Calculated properties

crystal & space group & theory & result \\
\hline
YRhF6 & R-3 & r2SCAN & C$_{11}$ 35.4 GPa; C$_{12}$ -7.7 GPa; C$_{13}$ 19.4 GPa; C$_{33}$ 63.9 GPa; C$_{44}$ 37.9 GPa; C$_{14}$ -17.3 GPa \\
barium platinate & #12 & r2SCAN & C$_{11}$ 116 GPa; C$_{12}$ 46.2 GPa; C$_{13}$ 53.9 GPa; C$_{22}$ 135 GPa; C$_{23}$ 47.9 GPa; C$_{33}$ 265 GPa \\
MgTa6C3S6 & C2/m & r2SCAN & C$_{46}$ -4.4 GPa \\
monazite lanthanum chromate(V) & - & r²SCAN+U & C$_{44}$ 39.4 GPa; C$_{55}$ 29.8 GPa; C$_{66}$ 35.7 GPa; C$_{15}$ 4.5 GPa; C$_{25}$ -7.0 GPa; C$_{35}$ -0.2 GPa \\
ε-Cu$_{3}$Sn & Cmcm & r2SCAN & C$_{11}$ 176 GPa; C$_{12}$ 89.2 GPa; C$_{13}$ 98.0 GPa; C$_{22}$ 158 GPa; C$_{23}$ 106 GPa; C$_{33}$ 208 GPa \\
orthorhombic Sr$_{5}$Ca$_{5}$Sb$_{6}$ & Amm2 & r²SCAN+rVV10 & C$_{44}$ 31.7 GPa; C$_{55}$ 19.8 GPa; C$_{66}$ 22.0 GPa \\
hexagonal ScZrCSe & P6$_{3}$mc & r2SCAN & C$_{11}$ 272 GPa; C$_{12}$ 74.2 GPa; C$_{13}$ 73.8 GPa; C$_{33}$ 278 GPa; C$_{44}$ 107 GPa \\
orthorhombic CuSeS & Pmn2$_{1}$ & r2SCAN & C$_{44}$ 51.1 GPa; C$_{55}$ 22.0 GPa; C$_{66}$ 32.5 GPa \\
monoclinic La$_{4}$PtTe$_{2}$Se & P2/m & r²SCAN+rVV10 & C$_{44}$ 36.9 GPa; C$_{55}$ 38.6 GPa; C$_{66}$ 23.3 GPa; C$_{15}$ -12.0 GPa; C$_{25}$ 17.7 GPa; C$_{35}$ 0.7 GPa \\
monoclinic YAg$_{2}$ScSe$_{4}$ & P2/m & r2SCAN & C$_{11}$ 74.0 GPa; C$_{12}$ 45.9 GPa; C$_{13}$ 54.5 GPa; C$_{22}$ 118 GPa; C$_{23}$ 47.6 GPa; C$_{33}$ 102 GPa \\
rhombohedral Bi$_{2}$CuFeO$_{6}$ & R3 & r²SCAN+U & C$_{11}$ 233 GPa; C$_{12}$ 121 GPa; C$_{13}$ 62.9 GPa; C$_{33}$ 166 GPa; C$_{44}$ 56.2 GPa; C$_{14}$ 13.4 GPa \\
rhombohedral RbNa$_{2}$Au$_{3}$As$_{2}$ & R$\bar{3}$m & r²SCAN+rVV10 & C$_{11}$ 54.2 GPa; C$_{12}$ 27.6 GPa; C$_{13}$ 25.0 GPa; C$_{33}$ 61.8 GPa; C$_{44}$ 22.8 GPa; C$_{14}$ -5.2 GPa \\